Simulation summary

Crystal & Space group & Functional & Magnetization M [Bohr magnetons per atom] \\
\hline
KGa & Pnma & r2SCAN & 0.00 \\